DFT results

r2SCAN gives interstitial O at the coincidence interface of RuAl(110) with O-terminated α-quartz SiO2(0001) (interfacial solute density of one atom per 1.26 nm², 10:6 surface cells in coincidence at 0°, SiO2 side strained by 1.1% and -1%) (remark: not checked against measurements; an idealized interface, with no sites tried inside the SiO2; the partner has distorted; may not be fully relaxed; the host has moments that may be an artifact; the interface was relaxed in a higher electronic state; the conductor would break within itself first; the fracture surfaces are metastable; the bare oxygen-rich face may have a lower form) a free-surface segregation energy from an interstitial site in bulk RuAl (negative if bound) (solute on the RuAl fracture surface) of -4.08 eV.